Calculations on LiAuCl2 in P4/mmm with DFT (PBEsol) yield a volume of 17.6 Å³/atom. Calculations on AlNi$_4$As$_3$ in P$\bar{6}$m2 (-1% strain applied along the [0001] axis) with DFT (PBEsol) yield a density of states within about 0.2 eV of the Fermi level of 0.539 states/eV per atom, an energy relative to the unstrained cell of 0.734 meV/atom and a uniaxial stress, positive in tension of -1.746 GPa.